Simulation summary

substitutional gallium (Ga_Hf) near the interface in an amorphous HfO2-on-InGaZn4O7 stack, both layers amorphous, within a-HfO2, 6.0 Å beyond interface 2, first shell of 6 O by HSE06 (remark: one site in one model) -> M_tot (spin) for charge state +3 0.00 Bohr magnetons, nearest-neighbor distance of the Ga atom, to O, charge state +3 1.904 Å, IAO atomic charge of Ga for the defect in charge state +3 1.07 e
•N≡Ga3 dangling bond with an added F, near the interface of SiO2 on polar-face GaN, 1.1 Å deep in GaN, interface 2, N-face (000-1) GaN/SiO2 by HSE06 (remark: one site in one model) -> M_tot (spin) for charge state 0 0.00 Bohr magnetons, nearest-neighbor distance of the F atom, to N, charge state 0 1.423 Å, IAO atomic charge of F for the defect in charge state 0 -0.17 e
N on O's site near the interface of SiO2 on the polar faces of Al0.25Ga0.75N, 5.6 Å into the amorphous SiO2 from interface 1, the metal face, (0001), of Al0.25Ga0.75N against SiO2, at a site bonded to 2 Si by HSE06 (remark: one site in one model) -> M_tot (spin) for charge state +1 2 Bohr magnetons, nearest-neighbor distance of the N atom, to Si, charge state +1 1.883 Å, IAO atomic charge of N for the defect in charge state +1 -0.30 e, Hirshfeld spin on the main spin-bearing atom, N, q = +1 1.62 Bohr magnetons
Si vacancy-H complex in the near-interface region of SiO2 on polar faces of 4H-SiC, 0.7 Å deep in 4H-SiC, interface 1, Si-face (0001) 4H-SiC/SiO2 by HSE06 (remark: one site in one model) -> M_tot (spin) for charge state 0 1 Bohr magnetons, nearest-neighbor distance of the H atom, to C, charge state 0 1.096 Å, IAO atomic charge of H for the defect in charge state 0 0.22 e, Hirshfeld spin on the main spin-bearing atom, C, q = 0 0.59 Bohr magnetons
an O vacancy with added H and OH near the interface of SiO2 on Si(001) (model 3), 0.4 Å into the amorphous SiO2 from interface 1 by HSE06 (remark: one site in one model; its depth differs with its charge) -> M_tot (spin) for charge state +2 0.00 Bohr magnetons